Calculated properties

We ran PBEsol on the (11-20) facet of HfAl (P-6m2) (10.7 Å film) and found that its electron work function is 3.35 eV.
We ran PBEsol on the (110) facet of NiAl4 (I4/m) (13.0 Å film) and found that its electron work function is 4.46 eV.